Computed values

V<sub>2</sub>MoPd(110) (P4/mmm), t<sub>film</sub> = 4.3 Å by GGA-PBEsol → E<sub>vac</sub> − E<sub>F</sub> 4.5 eV
Pd<sub>3</sub>Au<sub>3</sub>Cu<sub>2</sub>(100) (Immm), t<sub>film</sub> = 3.9 Å by HSE → E<sub>vac</sub> − E<sub>F</sub> 4.9 eV